{"formula": "Ir (iridium)", "sg": "#225", "case": "free-standing (110) slab, 1.09 nm thick,, slab of 8 atomic layers, ordered H adlayer (9.5 atoms/nm²) on the top surface, 300 K, transport along [001]", "xc": "RPBE on rescaled r2SCAN geometries", "remark": "not checked against measurements", "ballistic conductance per width (Fermi level shifted by -0.2 eV) [G₀/nm]": 13.3, "ballistic conductance per width (Fermi level shifted by -0.1 eV) [G₀/nm]": 15.5, "ballistic conductance per width (Fermi level shifted by +0.1 eV) [G₀/nm]": 13.3, "ballistic conductance per width (Fermi level shifted by +0.2 eV) [G₀/nm]": 15.4}
{"formula": "NiAl (nickel monoaluminide)", "sg": "#221", "case": "free-standing (100) slab, 0.43 nm thick,, 3-atomic-layer slab, Al termination on both surfaces, 300 K, current ∥ [011]", "xc": "r²SCAN", "remark": "not checked against measurements", "ballistic conductance per width (Fermi level shifted by -0.2 eV) [G₀/nm]": 7.27, "ballistic conductance per width (Fermi level shifted by -0.1 eV) [G₀/nm]": 8.14, "ballistic conductance per width (Fermi level shifted by +0.1 eV) [G₀/nm]": 8.74, "ballistic conductance per width (Fermi level shifted by +0.2 eV) [G₀/nm]": 8.83}